Compound, Space group, System, Theory, Result
tetragonal Ag4Se3, "I4_1/amd, #141", -, N12, density of states within about 0.4 eV of the Fermi energy 0.385 states/eV per atom
monoclinic AgPd2SrBa, "C2, #5", -, GAM, density of states within about 0.4 eV of the Fermi energy 0.445 states/eV per atom; mixing enthalpy with respect to Immm Sr2Pd2Ag and Immm Ba2Pd2Ag 4.110 meV atom⁻¹
HfTa5N6, P-6m2, -, optB86b-vdW, density of states within about 0.4 eV of the Fermi energy 0.211 states/eV per atom
cubic Ag2P, "Fm-3m, #225", -, r²SCAN+SOC, density of states within about 0.4 eV of the Fermi energy 0.428 states/eV per atom
rhombohedral GaPtMgCaO6, "R3, #146", -, r²SCAN+D3(BJ)-ATM, density of states within about 0.4 eV of the Fermi energy 0.461 states/eV per atom; mixing enthalpy with respect to R3 Mg2PtGaO6 and R3 Ca2PtGaO6 46.71 meV atom⁻¹
orthorhombic TaSi2, "Fddd, #70", -, hybrid DFT (HSE06), density of states within about 0.4 eV of the Fermi energy 0.195 states/eV per atom; Γ-point frequency of the computational cell's topmost phonon branch 449.5 cm^-1
tetragonal RuCoIr8, "P4/m, #83", -, PBEsol+SOC, density of states within about 0.4 eV of the Fermi energy 1.056 states/eV per atom
Ca3MgCu2, P4/mmm, -, DFT (LDA), density of states within about 0.4 eV of the Fermi energy 0.745 states/eV per atom
tetragonal Ga2AuTi, "P4/mmm, #123", -, HISS, density of states within about 0.4 eV of the Fermi energy 0.365 states/eV per atom; Γ-point frequency of the computational cell's topmost phonon branch 266.4 cm^-1
tetragonal AgPd8, "I4/mmm, #139", -, r²SCAN+SOC, density of states within about 0.4 eV of the Fermi energy 1.523 states/eV per atom
SrSi2, P-3m1, -, DFT (LDA), density of states within about 0.4 eV of the Fermi energy 0.261 states/eV per atom
cubic GeP2, "Pa-3, #205", -, SCAN, density of states within about 0.4 eV of the Fermi energy 0.238 states/eV per atom
monoclinic La6As2Se3S, "C2, #5", -, hybrid DFT (HSE06), density of states within about 0.4 eV of the Fermi energy 0.381 states/eV per atom
trigonal NbHf3S8, "P-3m1, #164", -, hybrid DFT (HSE06), density of states within about 0.4 eV of the Fermi energy 0.298 states/eV per atom
FeGe, Pm-3m, -, TPSS, density of states within about 0.4 eV of the Fermi energy 0.495 states/eV per atom
rhombohedral ScLaN2, "R3m, #160", with the lattice vectors of YScN2, DFT-PBEsol, density of states within about 0.4 eV of the Fermi energy 0.216 states/eV per atom